formula	symmetry	case	theory	result
Cu	Fm-3m	substitutional Mo-Ti pair (both on Cu sites), 108-site supercell, pair separation 4.41 Å, lattice-site separation 4.37 Å, 2 common host neighbors	r2SCAN meta-GGA	V_rel(pair) − ΣV_rel(isolated defects) -0.2 Å³; greatest distance moved by a host atom 0.06 Å; Mo Bader charge 0.55 e; minimum Mo-Cu distance 2.56 Å; displacement of Mo from the ideal lattice site 0.01 Å; Ti Bader charge 1.38 e
Mo	Im-3m	pair of substitutional aluminum (replacing molybdenum) and interstitial hydrogen atoms, supercell of 108 sites, pair distance 1.81 Å, 2 shared host neighbours, H with 3 neighbouring Mo	r2SCAN meta-GGA	V_rel(pair) − ΣV_rel(isolated defects) -0.4 Å³; greatest distance moved by a host atom 0.06 Å; Al Bader charge 1.22 e; minimum Al-Mo distance 2.68 Å; displacement of Al from the ideal lattice site 0.14 Å; H Bader charge -0.68 e
Ru	P63/mmc	Al-P pair (Al on Ru's site and P on Ru's site), 96-site supercell, 2.95 Å apart, on lattice sites 2.71 Å apart, sharing 3 host neighbours	r2SCAN meta-GGA	V_rel(pair) − ΣV_rel(isolated defects) 0.4 Å³; greatest distance moved by a host atom 0.05 Å; Al Bader charge 1.98 e; minimum Al-Ru distance 2.64 Å; displacement of Al from the ideal lattice site 0.05 Å; P Bader charge -0.39 e
NiSi	Pnma	Ga_Si–O_Ni pair with O off-center, MnP-type lattice, 96-site simulation cell, pair at r = 2.03 Å, nominal site separation 2.31 Å, coordination shells share no host atoms, 2 Si around O	r2SCAN meta-GGA	V_rel(pair) − ΣV_rel(isolated defects) 0.1 Å³; greatest distance moved by a host atom 0.29 Å; Ga Bader charge 0.69 e; minimum Ga-Ni distance 2.35 Å; displacement of Ga from the ideal lattice site 0.17 Å; O Bader charge -1.63 e
CuAl₂	I4/mcm	defect pair of interstitial oxygen and off-center chlorine substituting for aluminum, θ structure, 96-site cell, d = 2.93 Å, 2 host atoms neighbouring both, Cl with 3 Al and 2 Cu neighbours, O with 4 Al neighbours	r2SCAN meta-GGA	V_rel(pair) − ΣV_rel(isolated defects) -4.0 Å³; greatest distance moved by a host atom 0.32 Å; Cl Bader charge -1.01 e; minimum Cl-Al distance 2.41 Å; displacement of Cl from the ideal lattice site 1.09 Å; O Bader charge -1.80 e
Co	Fm-3m	pair of carbon interstitials, supercell: 108 sites, separation: 2.68 Å, shared host neighbors: 2, Co neighbors of each C: 6	r2SCAN meta-GGA	V_rel(pair) − ΣV_rel(isolated defects) 0.3 Å³; greatest distance moved by a host atom 0.14 Å; C Bader charge -0.93 e; minimum C-Co distance 1.83 Å